formula & space group & system & method & remark & electron band mass [m₀] \\
\hline
Fr2NaAsBr6 & #225 & - & PBEsol & - & 0.39 \\
Ca4Pb6As6O24BrCl & #147 & - & MS0 & - & 0.98 \\
InAl3As3Sb & #8 & - & HISS & - & 0.12 \\
AlAsSiS & #156 & free-standing 2D crystal, 3 layers & LDA & - & 0.61 \\
SrY2F8 & #5 & - & TM & - & 0.81 \\
Sn3SiS6 & #146 & - & r2SCAN+rVV10 & doubtful: it relaxed to a cell whose proportions differ from the given one's by over 8% & 0.69 \\
Pb3P2Se6 & #147 & - & TM & - & 0.38 \\
SnLa2PbO6 & #146 & - & r2SCAN & - & 1.67 \\
Pt2SSe2Te & #4 & free-standing 2D crystal, 4 layers & r2SCAN & - & 0.77 \\
CsRbH2Br4 & #97 & - & SCAN+rVV10 & - & 0.36 \\
RbNa2Bi & #59 & - & r2SCAN & doubtful: the gap is so narrow that the bands may be inverted & 0.07 \\
SrAgAuSnS4 & #5 & - & BEEF-vdW & - & 0.43 \\
Cs4Sn3PbBr12 & #87 & - & PBEsol & - & 0.14 \\
In4TeS3 & #42 & - & HISS & - & 0.34 \\
AgGaP2S6 & C2 & sheet, 2 layers & r2SCAN+D3(BJ) & - & 0.41 \\
Ca4S3OCl4 & C2 & - & r2SCAN+D3(BJ) & doubtful & 0.38 \\
Mg2CdZnSe4 & P3m1 & - & r2SCAN & - & 0.16 \\
PtTeCl2 & P-1 & sheet, 2 layers & r2SCAN+rVV10 & - & 0.85 \\
ZrBrCl & #160 & free-standing 2D crystal, 1 layer & r2SCAN+D3(BJ) & - & 0.93 \\
Na3YCl6 & #148 & - & r2SCAN & doubtful & 3.05 \\
Mo2SSe2Te & #8 & free-standing 2D crystal, 4 layers & r2SCAN+D3(BJ) & - & 0.57 \\
In2Ga2SSe3 & #6 & free-standing 2D crystal, 2 layers & mTASK & - & 0.25 \\
HfZr3Se8 & #166 & free-standing 2D crystal, 2 layers & r2SCAN+D3(BJ) & - & 0.37 \\
Ca2Y3LuO8 & Cm & - & PBEsol & - & 0.80 \\
CaOBr & #12 & - & rVV10 & doubtful & 1.27 \\
InGaSTe & R3m & sheet, 3 layers & LDA & - & 0.16 \\
NaBaAgSnSe4 & #82 & - & optB88-vdW & - & 0.20 \\
K2Fe2AlGaH12 & C2 & - & r2SCAN & - & 1.37 \\
Hg3In2GaTe3I3 & #157 & - & r2SCAN+D3(BJ) & - & 0.14 \\
NaSO2Br & #11 & - & OFR2 & - & 0.76 \\
K2I3Br & #12 & - & HSE06 & - & 0.67 \\
Sn2PtSe6 & #162 & - & rVV10 & - & 0.10 \\